Simulation summary

the reaction Al(iPr-amd)(C2H5)* → Al(iPr-amd)* + C2H5* on Al/Co-terminated CoAl(110), iPr-amd: N,N'-diisopropylacetamidinate
functional: rev-vdW-DF2
TS Al···C distance (bond cleavage): 3.37 Å
magnitude of the TS imaginary frequency with the slab atoms held fixed: 56 1/cm
q<sub>ads</sub>(TS), net Bader charge: 0.50 e
ZPE difference between transition state and initial state: -0.04 eV

surface reaction Al(CH<sub>3</sub>)<sub>3</sub>_ads → Al(CH<sub>3</sub>)<sub>2</sub>_ads + CH<sub>3</sub>_ads at the Al/Ni-terminated (110) surface of NiAl
functional: rev-vdW-DF2
TS Al···C distance (bond cleavage): 2.90 Å
magnitude of the TS imaginary frequency with the slab atoms held fixed: 83 1/cm
q<sub>ads</sub>(TS), net Bader charge: 0.09 e
ZPE difference between transition state and initial state: -0.03 eV